calcium titanate (space group Cmcm, no. 63), (010) facet, outermost layer Ca2O2, subsurface O, from the bulk band edges by HSE06 hybrid DFT => electron affinity 1.25 eV
SCBO (space group I-42m, no. 121), (103) facet, outermost layer O, subsurface Cu and, on the other side, outermost layer SrCu2B2O6, subsurface O by r2SCAN meta-GGA => mean surface energy 0.61 J/m², filled surface states above valence top 0.49 eV, empty surface states below conduction bottom 0.17 eV, mean tensile surface stress averaged over directions -0.3 N/m